DFT results

[r²SCAN+D4] Zn3SSe2 in P3m1: theoretical largest Eg near the Fermi energy = 2.019 eV, theoretical energy gap between occupied and unoccupied states = 2.019 eV
[HSE] Cd3Hg4ZnTe8 in Pm: theoretical largest Eg near the Fermi energy = 0.595 eV, theoretical energy gap between occupied and unoccupied states = 0.595 eV
[GGA-PBEsol] MgZrNb2O8 in P2, neutral Nb-site vacancy (V(Nb)) (site 2 of 2), supercell of 48 atoms (remark: doubtful): theoretical largest Eg near the Fermi energy = 2.535 eV
[HISS] Ag3CuF8 in R-3m: theoretical largest Eg near the Fermi energy = 1.521 eV, theoretical energy gap between occupied and unoccupied states = 0.021 eV, largest on-site spin moment = 1.315 μB